Calculated properties

With r2SCAN+rVV10, we obtain for a bilayer of H-WSTe (S-W-Te from the bottom) with its upper layer shifted 5/12 of the cell's long diagonal from AbA AcA stacking (sites lettered from the bottom, anions in capitals, AbA BaB is at 1/3) (remark: not checked against measurements; rough, as the gap is nearly or fully closed) a total energy relative to the AbA BaB configuration of 11.54 meV per unit cell, a vdW gap d_vdW (atomic plane to atomic plane) of 3.390 Å and an out-of-plane potential difference (top minus bottom, in vacuum) of 2723.0 mV.